Simulation summary

Task: estimate the r2SCAN with the gap of HSE06, with independent particles result for Sr2BiTaO6 (No. 12).
Answer: maximum principal index of refraction at λ = 450 nm 2.34

Q: What does r2SCAN with the gap of HSE06, with independent particles give for Ga2O3 (Cmc21)?
A: The maximum principal index of refraction at λ = 450 nm is 1.74.

Task: estimate the r2SCAN with the gap of HSE06, with independent particles result for langbeinite-type Cs2Mg2W3O12.
Answer: maximum principal index of refraction at λ = 450 nm 1.84